Calculated properties

| Formula | Space group | Theory | r²SCAN+U emission energy Eem of Mn²⁺ [eV] |
|---|---|---|---|
| KCdPO4 | P63 | r2SCAN+U, scaled to measurement | 2.26 |
| Ca3Al2Si3O12 garnet | - | r2SCAN+U, scaled to measurement | 2.10 |
| Ca(OH)2 | P-3m1 | r2SCAN+U, scaled to measurement | 1.61 |
| melilite-type Ba2MgSi2O7 | - | r2SCAN+U, scaled to measurement | 2.28 |